Computed values

According to DFT (r2SCAN), CoNi [Pmmn] has a ħω_p of 6.82 eV, an rms Fermi velocity ⟨v_F²⟩^(1/2) of 4.51 ×10⁵ m/s, a product of resistivity and mean free path of 6.61 ×10⁻¹⁶ Ω m², a minimum plasma energy ħω_p of 6.23 eV, a largest principal plasma frequency of 7.34 eV and a resistivity–mean free path product along the best axis of 5.75 ×10⁻¹⁶ Ω m².

According to DFT (r2SCAN), Mg₃GaSn₂ [Cmmm] has a ħω_p of 7.12 eV, an rms Fermi velocity ⟨v_F²⟩^(1/2) of 11.0 ×10⁵ m/s, a product of resistivity and mean free path of 11.1 ×10⁻¹⁶ Ω m², a minimum plasma energy ħω_p of 6.69 eV, a largest principal plasma frequency of 7.63 eV and a resistivity–mean free path product along the best axis of 9.55 ×10⁻¹⁶ Ω m².

At the DFT (r2SCAN) level, La₆In₂CO [Fm3̄m] shows a ħω_p of 3.07 eV, an rms Fermi velocity ⟨v_F²⟩^(1/2) of 4.71 ×10⁵ m/s and a product of resistivity and mean free path of 24.9 ×10⁻¹⁶ Ω m².

At the DFT (r2SCAN) level, FePd₈Pt₂ [C2/m] shows a ħω_p of 4.58 eV, an rms Fermi velocity ⟨v_F²⟩^(1/2) of 3.53 ×10⁵ m/s, a product of resistivity and mean free path of 10.8 ×10⁻¹⁶ Ω m², a minimum plasma energy ħω_p of 4.38 eV, a largest principal plasma frequency of 4.81 eV and a resistivity–mean free path product along the best axis of 9.51 ×10⁻¹⁶ Ω m².

According to DFT (r2SCAN), Hf2CrAl [P4/mmm] has a ħω_p of 3.47 eV, an rms Fermi velocity ⟨v_F²⟩^(1/2) of 3.63 ×10⁵ m/s, a product of resistivity and mean free path of 16.4 ×10⁻¹⁶ Ω m², a minimum plasma energy ħω_p of 2.89 eV, a largest principal plasma frequency of 3.73 eV and a resistivity–mean free path product along the best axis of 14.1 ×10⁻¹⁶ Ω m².

At the DFT (r2SCAN) level, YbPtIn [P6̄2m] shows a ħω_p of 2.83 eV, an rms Fermi velocity ⟨v_F²⟩^(1/2) of 2.72 ×10⁵ m/s, a product of resistivity and mean free path of 18.9 ×10⁻¹⁶ Ω m², a minimum plasma energy ħω_p of 2.52 eV, a largest principal plasma frequency of 3.38 eV and a resistivity–mean free path product along the best axis of 14.8 ×10⁻¹⁶ Ω m².

According to DFT (r2SCAN), Y3Mg4 [I4/mmm] has a ħω_p of 3.91 eV, an rms Fermi velocity ⟨v_F²⟩^(1/2) of 4.57 ×10⁵ m/s, a product of resistivity and mean free path of 15.6 ×10⁻¹⁶ Ω m², a minimum plasma energy ħω_p of 2.95 eV, a largest principal plasma frequency of 4.31 eV and a resistivity–mean free path product along the best axis of 13.2 ×10⁻¹⁶ Ω m².

At the DFT (r2SCAN) level, Sr6GaAl2 [Immm] shows a ħω_p of 1.76 eV, an rms Fermi velocity ⟨v_F²⟩^(1/2) of 2.47 ×10⁵ m/s, a product of resistivity and mean free path of 45.5 ×10⁻¹⁶ Ω m², a minimum plasma energy ħω_p of 1.05 eV, a largest principal plasma frequency of 2.18 eV and a resistivity–mean free path product along the best axis of 35.2 ×10⁻¹⁶ Ω m².

At the r²SCAN+rVV10 level, PtIrTe₃ [R3̄m] shows a ħω_p of 4.46 eV, an rms Fermi velocity ⟨v_F²⟩^(1/2) of 5.95 ×10⁵ m/s, a product of resistivity and mean free path of 15.7 ×10⁻¹⁶ Ω m², a minimum plasma energy ħω_p of 3.01 eV, a largest principal plasma frequency of 5.04 eV and a resistivity–mean free path product along the best axis of 12.4 ×10⁻¹⁶ Ω m².

According to DFT (r2SCAN), Ba₂Pt₂GaSn₃ [Cm] has a ħω_p of 3.66 eV, an rms Fermi velocity ⟨v_F²⟩^(1/2) of 6.06 ×10⁵ m/s, a product of resistivity and mean free path of 23.3 ×10⁻¹⁶ Ω m², a minimum plasma energy ħω_p of 2.89 eV, a largest principal plasma frequency of 3.99 eV and a resistivity–mean free path product along the best axis of 19.8 ×10⁻¹⁶ Ω m².

According to DFT (r2SCAN), Cr₂GeN [R3̄m] has a ħω_p of 2.39 eV, an rms Fermi velocity ⟨v_F²⟩^(1/2) of 2.35 ×10⁵ m/s, a product of resistivity and mean free path of 22.0 ×10⁻¹⁶ Ω m², a minimum plasma energy ħω_p of 1.70 eV, a largest principal plasma frequency of 2.67 eV and a resistivity–mean free path product along the best axis of 18.4 ×10⁻¹⁶ Ω m².

At the DFT (r2SCAN) level, MoCrRh₆ [P4/mmm] shows a ħω_p of 5.72 eV, an rms Fermi velocity ⟨v_F²⟩^(1/2) of 4.55 ×10⁵ m/s, a product of resistivity and mean free path of 7.49 ×10⁻¹⁶ Ω m², a minimum plasma energy ħω_p of 5.46 eV, a largest principal plasma frequency of 5.84 eV and a resistivity–mean free path product along the best axis of 7.35 ×10⁻¹⁶ Ω m².

According to DFT (r2SCAN), RhBiAs [P2₁/c] has a ħω_p of 0.85 eV, an rms Fermi velocity ⟨v_F²⟩^(1/2) of 2.88 ×10⁵ m/s, a product of resistivity and mean free path of 218 ×10⁻¹⁶ Ω m², a minimum plasma energy ħω_p of 0.57 eV, a largest principal plasma frequency of 1.00 eV and a resistivity–mean free path product along the best axis of 159 ×10⁻¹⁶ Ω m².

According to DFT (r2SCAN), LaYNiCu [Amm2] has a ħω_p of 3.66 eV, an rms Fermi velocity ⟨v_F²⟩^(1/2) of 3.52 ×10⁵ m/s, a product of resistivity and mean free path of 14.2 ×10⁻¹⁶ Ω m², a minimum plasma energy ħω_p of 3.10 eV, a largest principal plasma frequency of 4.02 eV and a resistivity–mean free path product along the best axis of 11.6 ×10⁻¹⁶ Ω m².

According to DFT (r2SCAN), Hf₄ZrIn [C2/m] has a ħω_p of 3.12 eV, an rms Fermi velocity ⟨v_F²⟩^(1/2) of 2.79 ×10⁵ m/s, a product of resistivity and mean free path of 15.2 ×10⁻¹⁶ Ω m², a minimum plasma energy ħω_p of 2.97 eV, a largest principal plasma frequency of 3.32 eV and a resistivity–mean free path product along the best axis of 13.4 ×10⁻¹⁶ Ω m².

At the DFT (r2SCAN) level, Nb2RhGa [Pmmm] shows a ħω_p of 5.72 eV, an rms Fermi velocity ⟨v_F²⟩^(1/2) of 5.98 ×10⁵ m/s, a product of resistivity and mean free path of 9.89 ×10⁻¹⁶ Ω m², a minimum plasma energy ħω_p of 5.25 eV, a largest principal plasma frequency of 6.27 eV and a resistivity–mean free path product along the best axis of 8.83 ×10⁻¹⁶ Ω m².

According to DFT (r2SCAN), La₈Ni₂C [C2/m] has a ħω_p of 1.92 eV, an rms Fermi velocity ⟨v_F²⟩^(1/2) of 2.05 ×10⁵ m/s, a product of resistivity and mean free path of 29.9 ×10⁻¹⁶ Ω m², a minimum plasma energy ħω_p of 1.69 eV, a largest principal plasma frequency of 2.17 eV and a resistivity–mean free path product along the best axis of 23.9 ×10⁻¹⁶ Ω m².

According to DFT (r2SCAN), ZrPd6Pt2 [P42/mnm] has a ħω_p of 4.05 eV, an rms Fermi velocity ⟨v_F²⟩^(1/2) of 3.10 ×10⁵ m/s, a product of resistivity and mean free path of 11.6 ×10⁻¹⁶ Ω m², a minimum plasma energy ħω_p of 3.75 eV, a largest principal plasma frequency of 4.19 eV and a resistivity–mean free path product along the best axis of 11.0 ×10⁻¹⁶ Ω m².

According to DFT (r2SCAN), Sc2HfRh9 [P4/mmm] has a ħω_p of 5.49 eV, an rms Fermi velocity ⟨v_F²⟩^(1/2) of 4.40 ×10⁵ m/s, a product of resistivity and mean free path of 8.00 ×10⁻¹⁶ Ω m², a minimum plasma energy ħω_p of 5.22 eV, a largest principal plasma frequency of 5.63 eV and a resistivity–mean free path product along the best axis of 7.62 ×10⁻¹⁶ Ω m².

According to DFT (r2SCAN), TiTaC₂ [P4/mmm] has a ħω_p of 6.33 eV, an rms Fermi velocity ⟨v_F²⟩^(1/2) of 7.57 ×10⁵ m/s, a product of resistivity and mean free path of 9.57 ×10⁻¹⁶ Ω m², a minimum plasma energy ħω_p of 6.30 eV, a largest principal plasma frequency of 6.39 eV and a resistivity–mean free path product along the best axis of 9.44 ×10⁻¹⁶ Ω m².

According to DFT (r2SCAN), La₂CrPdAs₂O₂ [P4̄m2] has a ħω_p of 2.12 eV, an rms Fermi velocity ⟨v_F²⟩^(1/2) of 2.76 ×10⁵ m/s, a product of resistivity and mean free path of 35.2 ×10⁻¹⁶ Ω m², a minimum plasma energy ħω_p of 0.05 eV, a largest principal plasma frequency of 2.60 eV and a resistivity–mean free path product along the best axis of 23.5 ×10⁻¹⁶ Ω m².

According to DFT (r2SCAN), Ta₂FePd [P4/mmm] has a ħω_p of 5.02 eV, an rms Fermi velocity ⟨v_F²⟩^(1/2) of 5.04 ×10⁵ m/s, a product of resistivity and mean free path of 10.4 ×10⁻¹⁶ Ω m², a minimum plasma energy ħω_p of 4.07 eV, a largest principal plasma frequency of 5.43 eV and a resistivity–mean free path product along the best axis of 8.87 ×10⁻¹⁶ Ω m².

At the DFT (r2SCAN) level, MgHf4N5 [I4/m] shows a ħω_p of 6.21 eV, an rms Fermi velocity ⟨v_F²⟩^(1/2) of 9.68 ×10⁵ m/s, a product of resistivity and mean free path of 12.5 ×10⁻¹⁶ Ω m², a minimum plasma energy ħω_p of 5.27 eV, a largest principal plasma frequency of 7.76 eV and a resistivity–mean free path product along the best axis of 8.15 ×10⁻¹⁶ Ω m².

According to DFT (r2SCAN), NbRh₃Ga₂ [P4/mmm] has a ħω_p of 5.24 eV, an rms Fermi velocity ⟨v_F²⟩^(1/2) of 6.81 ×10⁵ m/s, a product of resistivity and mean free path of 12.6 ×10⁻¹⁶ Ω m², a minimum plasma energy ħω_p of 4.87 eV, a largest principal plasma frequency of 5.42 eV and a resistivity–mean free path product along the best axis of 11.3 ×10⁻¹⁶ Ω m².

According to DFT (r2SCAN), Y₂CuAl₇ [P4mm] has a ħω_p of 3.39 eV, an rms Fermi velocity ⟨v_F²⟩^(1/2) of 4.99 ×10⁵ m/s, a product of resistivity and mean free path of 23.4 ×10⁻¹⁶ Ω m², a minimum plasma energy ħω_p of 3.27 eV, a largest principal plasma frequency of 3.45 eV and a resistivity–mean free path product along the best axis of 22.4 ×10⁻¹⁶ Ω m².

At the DFT (r2SCAN) level, V₂MoRh [Cmcm] shows a ħω_p of 4.14 eV, an rms Fermi velocity ⟨v_F²⟩^(1/2) of 3.34 ×10⁵ m/s, a product of resistivity and mean free path of 11.6 ×10⁻¹⁶ Ω m², a minimum plasma energy ħω_p of 3.98 eV, a largest principal plasma frequency of 4.28 eV and a resistivity–mean free path product along the best axis of 10.8 ×10⁻¹⁶ Ω m².

According to DFT (r2SCAN), La₂Zn₄SnGe₃ [P4̄m2] has a ħω_p of 4.61 eV, an rms Fermi velocity ⟨v_F²⟩^(1/2) of 7.61 ×10⁵ m/s, a product of resistivity and mean free path of 19.5 ×10⁻¹⁶ Ω m², a minimum plasma energy ħω_p of 1.77 eV, a largest principal plasma frequency of 5.51 eV and a resistivity–mean free path product along the best axis of 14.0 ×10⁻¹⁶ Ω m².

According to DFT (r2SCAN), Au₅Ge₂Bi₂ [C2/m] has a ħω_p of 4.17 eV, an rms Fermi velocity ⟨v_F²⟩^(1/2) of 7.08 ×10⁵ m/s, a product of resistivity and mean free path of 21.0 ×10⁻¹⁶ Ω m², a minimum plasma energy ħω_p of 3.35 eV, a largest principal plasma frequency of 4.89 eV and a resistivity–mean free path product along the best axis of 15.2 ×10⁻¹⁶ Ω m².

At the DFT (r2SCAN) level, Nb₅Pt₄Cu [P4/mmm] shows a ħω_p of 5.82 eV, an rms Fermi velocity ⟨v_F²⟩^(1/2) of 5.88 ×10⁵ m/s, a product of resistivity and mean free path of 9.46 ×10⁻¹⁶ Ω m², a minimum plasma energy ħω_p of 4.05 eV, a largest principal plasma frequency of 6.53 eV and a resistivity–mean free path product along the best axis of 7.74 ×10⁻¹⁶ Ω m².

At the DFT (r2SCAN) level, TaVPt₂ [Cmmm] shows a ħω_p of 4.44 eV, an rms Fermi velocity ⟨v_F²⟩^(1/2) of 4.74 ×10⁵ m/s, a product of resistivity and mean free path of 13.2 ×10⁻¹⁶ Ω m², a minimum plasma energy ħω_p of 4.09 eV, a largest principal plasma frequency of 4.65 eV and a resistivity–mean free path product along the best axis of 11.9 ×10⁻¹⁶ Ω m².

According to DFT (r2SCAN), Zr₂RhGa₂ [P4/mbm] has a ħω_p of 3.06 eV, an rms Fermi velocity ⟨v_F²⟩^(1/2) of 3.55 ×10⁵ m/s, a product of resistivity and mean free path of 19.5 ×10⁻¹⁶ Ω m², a minimum plasma energy ħω_p of 2.74 eV, a largest principal plasma frequency of 3.61 eV and a resistivity–mean free path product along the best axis of 15.2 ×10⁻¹⁶ Ω m².

At the DFT (r2SCAN) level, TiVMo₄ [P4/mmm] shows a ħω_p of 6.27 eV, an rms Fermi velocity ⟨v_F²⟩^(1/2) of 6.05 ×10⁵ m/s, a product of resistivity and mean free path of 8.00 ×10⁻¹⁶ Ω m², a minimum plasma energy ħω_p of 4.99 eV, a largest principal plasma frequency of 6.82 eV and a resistivity–mean free path product along the best axis of 6.81 ×10⁻¹⁶ Ω m².